With SevenNet-l3i5 (machine-learned potential), we obtain for Pb4CdSeTe4 in I4/mmm a C44 of 9.60 GPa, a Poisson's ratio (Voigt–Reuss–Hill average) of 0.256, a longitudinal sound speed in the polycrystalline material of 2.737 km/s, a polycrystalline shear wave velocity of 1.568 km/s and an elastic Debye temperature θ_D of 160.7 K.
With SevenNet-0 (machine-learned potential), we obtain for tetragonal EuMg2Ag4 in I4/mmm, tetragonal a C44 of 14.36 GPa, a Poisson's ratio (Voigt–Reuss–Hill average) of 0.362, a longitudinal sound speed in the polycrystalline material of 3.350 km/s, a polycrystalline shear wave velocity of 1.559 km/s and an elastic Debye temperature θ_D of 187.7 K.
Calculations on trigonal Hg5ZnS4Te2 in P3m1, trigonal with DFT-PBEsol yield a C44 of 12.18 GPa, a Poisson's ratio (Voigt–Reuss–Hill average) of 0.377, a longitudinal sound speed in the polycrystalline material of 3.103 km/s, a polycrystalline shear wave velocity of 1.381 km/s and an elastic Debye temperature θ_D of 154.1 K.
Calculations on rhombohedral Co3Cu2AgSb6 in R-3, rhombohedral with PET-OMat-S (machine-learned potential) yield a C44 of 38.17 GPa, a Poisson's ratio (Voigt–Reuss–Hill average) of 0.327, a longitudinal sound speed in the polycrystalline material of 4.104 km/s, a polycrystalline shear wave velocity of 2.080 km/s and an elastic Debye temperature θ_D of 260.0 K.
Calculations on hexagonal MgNi5 in P-62m, hexagonal with MACE-MPA-0 (machine-learned potential) yield a C44 of 53.92 GPa, a Poisson's ratio (Voigt–Reuss–Hill average) of 0.292, a longitudinal sound speed in the polycrystalline material of 5.076 km/s, a polycrystalline shear wave velocity of 2.749 km/s and an elastic Debye temperature θ_D of 400.4 K.
Calculations on tetragonal BaMgBiF in P4/nmm, tetragonal with PET-MAD-S 1.6 (machine-learned potential) yield a C44 of 24.80 GPa, a Poisson's ratio (Voigt–Reuss–Hill average) of 0.256, a longitudinal sound speed in the polycrystalline material of 3.322 km/s, a polycrystalline shear wave velocity of 1.904 km/s and an elastic Debye temperature θ_D of 210.0 K.
With SevenNet-l3i5 (machine-learned potential), we obtain for tetragonal K3NbO4 in I-42m, tetragonal a C44 of 15.06 GPa, a Poisson's ratio (Voigt–Reuss–Hill average) of 0.357, a longitudinal sound speed in the polycrystalline material of 4.496 km/s, a polycrystalline shear wave velocity of 2.119 km/s and an elastic Debye temperature θ_D of 251.8 K.
With rigid-ion Morse (force field), we obtain for tetragonal Li2BaGeO4 in I-42m, tetragonal a C44 of 23.97 GPa, a Poisson's ratio (Voigt–Reuss–Hill average) of 0.315, a longitudinal sound speed in the polycrystalline material of 5.091 km/s, a polycrystalline shear wave velocity of 2.647 km/s and an elastic Debye temperature θ_D of 374.9 K.
Calculations on rhombohedral MnCoF6 in R-3, rhombohedral with DFT-r2SCAN (remark: not the ground state) yield a C44 of 55.87 GPa, a largest on-site spin moment of 2.667 Bohr magnetons, a Poisson's ratio (Voigt–Reuss–Hill average) of 0.113, a longitudinal sound speed in the polycrystalline material of 4.491 km/s, a polycrystalline shear wave velocity of 2.967 km/s and an elastic Debye temperature θ_D of 424.3 K.
Calculations on KNbS2 in P-6m2 with PET-OMat-S (machine-learned potential) yield a C44 of 37.85 GPa, a Poisson's ratio (Voigt–Reuss–Hill average) of 0.278, a longitudinal sound speed in the polycrystalline material of 5.609 km/s, a polycrystalline shear wave velocity of 3.113 km/s and an elastic Debye temperature θ_D of 376.8 K.
Calculations on tetragonal Co2Al2Cu3 in I4mm, tetragonal with PET-OMat-S (machine-learned potential) yield a C44 of 116.2 GPa and a Poisson's ratio (Voigt–Reuss–Hill average) of 0.356.
Calculations on TiAg3 in I4/mmm with EAM (force field) yield a C44 of 49.84 GPa, a Poisson's ratio (Voigt–Reuss–Hill average) of 0.370, a longitudinal sound speed in the polycrystalline material of 4.099 km/s, a polycrystalline shear wave velocity of 1.863 km/s and an elastic Debye temperature θ_D of 241.8 K.
Calculations on rhombohedral ordered Hg0.6Zn0.4S in R3m, rhombohedral with MACE-MPA-0+D3(BJ) (machine-learned potential) yield a C44 of 13.98 GPa, a Poisson's ratio (Voigt–Reuss–Hill average) of 0.374, a longitudinal sound speed in the polycrystalline material of 3.616 km/s, a polycrystalline shear wave velocity of 1.622 km/s and an elastic Debye temperature θ_D of 190.8 K.
With MACE-MPA-0 (machine-learned potential), we obtain for tetragonal LaNiRuGe2 in I-4m2, tetragonal a C44 of 57.56 GPa, a Poisson's ratio (Voigt–Reuss–Hill average) of 0.286, a longitudinal sound speed in the polycrystalline material of 4.261 km/s, a polycrystalline shear wave velocity of 2.331 km/s and an elastic Debye temperature θ_D of 293.5 K.
With MACE-MPA-0+D3(BJ) (machine-learned potential), we obtain for Bi4As2Se3 in P-3m1 a C44 of 23.55 GPa and a Poisson's ratio (Voigt–Reuss–Hill average) of 0.324.
With PET-MAD-S 1.6 (machine-learned potential), we obtain for hexagonal Y3RuTl3Ge2 in P-62m, hexagonal a C44 of 47.55 GPa, a Poisson's ratio (Voigt–Reuss–Hill average) of 0.284, a longitudinal sound speed in the polycrystalline material of 3.758 km/s, a polycrystalline shear wave velocity of 2.064 km/s and an elastic Debye temperature θ_D of 241.0 K.
Calculations on tetragonal Ca3Ga in P4/mmm, tetragonal with PET-OMat-S (machine-learned potential) yield a C44 of 17.95 GPa, a Poisson's ratio (Voigt–Reuss–Hill average) of 0.236, a longitudinal sound speed in the polycrystalline material of 4.352 km/s, a polycrystalline shear wave velocity of 2.558 km/s and an elastic Debye temperature θ_D of 262.2 K.
Calculations on Ta3Nb4Co6 in R-3m with MACE-MPA-0 (machine-learned potential) yield a C44 of 67.10 GPa, a Poisson's ratio (Voigt–Reuss–Hill average) of 0.339, a longitudinal sound speed in the polycrystalline material of 5.572 km/s, a polycrystalline shear wave velocity of 2.752 km/s and an elastic Debye temperature θ_D of 378.0 K.
With MACE-MPA-0 (machine-learned potential), we obtain for tetragonal Sc4FeZn in P4/mmm, tetragonal a C44 of 32.64 GPa, a Poisson's ratio (Voigt–Reuss–Hill average) of 0.275, a longitudinal sound speed in the polycrystalline material of 4.776 km/s, a polycrystalline shear wave velocity of 2.660 km/s and an elastic Debye temperature θ_D of 325.3 K.
With SevenNet-l3i5 (machine-learned potential), we obtain for trigonal Rb3ClBr2 in P-3m1, trigonal a C44 of 7.96 GPa, a Poisson's ratio (Voigt–Reuss–Hill average) of 0.307, a longitudinal sound speed in the polycrystalline material of 2.239 km/s, a polycrystalline shear wave velocity of 1.181 km/s and an elastic Debye temperature θ_D of 113.8 K.
Calculations on rhombohedral La3Ir7Pd2 in R-3m, rhombohedral with PET-OMat-S (machine-learned potential) yield a C44 of 54.05 GPa, a Poisson's ratio (Voigt–Reuss–Hill average) of 0.339, a longitudinal sound speed in the polycrystalline material of 4.197 km/s, a polycrystalline shear wave velocity of 2.073 km/s and an elastic Debye temperature θ_D of 260.5 K.
With SevenNet-l3i5 (machine-learned potential), we obtain for Nb5CuAl4 in P4/mmm a C44 of 67.80 GPa, a Poisson's ratio (Voigt–Reuss–Hill average) of 0.396, a longitudinal sound speed in the polycrystalline material of 5.585 km/s, a polycrystalline shear wave velocity of 2.318 km/s and an elastic Debye temperature θ_D of 306.7 K.
Calculations on tetragonal Y3Ru2Sn in P4/mmm, tetragonal with PET-OMat-S (machine-learned potential) yield a C44 of 37.69 GPa, a Poisson's ratio (Voigt–Reuss–Hill average) of 0.308, a longitudinal sound speed in the polycrystalline material of 4.300 km/s, a polycrystalline shear wave velocity of 2.264 km/s and an elastic Debye temperature θ_D of 268.4 K.
With PET-OMat-S (machine-learned potential), we obtain for trigonal ZnHg5S2Te4 in P3m1, trigonal (in the CdHg5S2Te4 lattice) a C44 of 13.75 GPa, a Poisson's ratio (Voigt–Reuss–Hill average) of 0.299, a longitudinal sound speed in the polycrystalline material of 2.748 km/s, a polycrystalline shear wave velocity of 1.472 km/s and an elastic Debye temperature θ_D of 152.0 K.
Calculations on InGa2AlAs4 in I-4 with MACE-MPA-0 (machine-learned potential) yield a C44 of 42.14 GPa, a Poisson's ratio (Voigt–Reuss–Hill average) of 0.308, a Vickers hardness predicted by an empirical model of 4.064 GPa, a longitudinal sound speed in the polycrystalline material of 4.493 km/s, a polycrystalline shear wave velocity of 2.365 km/s and an elastic Debye temperature θ_D of 269.0 K.
Calculations on rhombohedral ordered Cs0.25Rb0.75GdSe2 in R-3m, rhombohedral with HSE12 yield a C44 of 21.91 GPa, a largest on-site spin moment of 7.044 Bohr magnetons, a Poisson's ratio (Voigt–Reuss–Hill average) of 0.245, a longitudinal sound speed in the polycrystalline material of 3.549 km/s, a polycrystalline shear wave velocity of 2.063 km/s and an elastic Debye temperature θ_D of 214.7 K.
With DFT-PBEsol, we obtain for cubic NbCu7 in Fm-3m, cubic a C44 of 87.95 GPa, a largest on-site spin moment of 0.827 Bohr magnetons, a Poisson's ratio (Voigt–Reuss–Hill average) of 0.338, a longitudinal sound speed in the polycrystalline material of 5.144 km/s, a polycrystalline shear wave velocity of 2.548 km/s and an elastic Debye temperature θ_D of 367.6 K.
With EAM (force field), we obtain for tetragonal Ti8Co3Ag in P4/mmm, tetragonal a C44 of 73.58 GPa, a Poisson's ratio (Voigt–Reuss–Hill average) of 0.359, a longitudinal sound speed in the polycrystalline material of 5.309 km/s, a polycrystalline shear wave velocity of 2.491 km/s and an elastic Debye temperature θ_D of 331.3 K.
With PET-OMat-S (machine-learned potential), we obtain for tetragonal CsRbOsCl4Br2 in I-4m2, tetragonal a C44 of 6.62 GPa, a Poisson's ratio (Voigt–Reuss–Hill average) of 0.249, a longitudinal sound speed in the polycrystalline material of 1.980 km/s, a polycrystalline shear wave velocity of 1.144 km/s and an elastic Debye temperature θ_D of 118.2 K.
Calculations on trigonal Ge4Sn2STe5 in P3m1, trigonal with MACE-MPA-0 (machine-learned potential) yield a C44 of 12.01 GPa, a Poisson's ratio (Voigt–Reuss–Hill average) of 0.308, a longitudinal sound speed in the polycrystalline material of 2.821 km/s, a polycrystalline shear wave velocity of 1.485 km/s and an elastic Debye temperature θ_D of 161.2 K.
Calculations on tetragonal VPt3Zn2 in P4/mmm, tetragonal with SevenNet-l3i5 (machine-learned potential) yield a C44 of 63.97 GPa, a Poisson's ratio (Voigt–Reuss–Hill average) of 0.356, a longitudinal sound speed in the polycrystalline material of 4.072 km/s, a polycrystalline shear wave velocity of 1.924 km/s and an elastic Debye temperature θ_D of 264.0 K.
With PET-MAD-S 1.6 (machine-learned potential), we obtain for tetragonal NaAlSe2 in I4/mcm, tetragonal a C44 of 16.62 GPa and a Poisson's ratio (Voigt–Reuss–Hill average) of 0.302.